Simulation summary

normal Si-Si bond close to the Si(001)/SiO₂ interface in model 3, 1.6 Å into the Si from interface 1, total charge 0, reaction: Si-Si + H2S → Si-SH + H-Si / r2SCAN+rVV10 (remark: one path at one site in one model; an end point may not be fully relaxed; not checked against measurements) / initial-state energy relative to the isolated neutral site and gas-phase H₂S 0.41 eV